Computed values

stibnite Sb$_{2}$S$_{3}$, bromine substitutional on sulfur (BrS), on the 4c site with 3 Sb neighbours at a mean 2.75 Å
functional: DD-RSH-CAM
shortest Br–Sb bond length, q = +1: 2.89 Å
Δr(Br) from the lattice site, q = +1: 0.08 Å
shortest Br–Sb bond length, q = -1: 2.67 Å
Δr(Br) from the lattice site, q = -1: 0.12 Å